DFT results

PET-MAD-S 1.6 (machine-learned potential) gives Al2NaLiS4 (space group No. 82) an E_form of -1.46 eV per atom.